DFT results

Q: What does r2SCAN+rVV10 give for the reaction NH3 → NH2* + H* (dissociative adsorption) on uncovered Ge(100)-p(2×2) with buckled surface dimers (in-plane supercell area 1.28 nm²)?
A: The H-Ge distance at the transition state (a bond that the reaction forms) is 1.72 Å, the N-Ge distance at the transition state (a bond that the reaction forms) is 1.95 Å, the H-N distance at the transition state (a bond that the reaction breaks) is 1.64 Å and the lower bound on the transition state's imaginary frequency is 978 cm-1.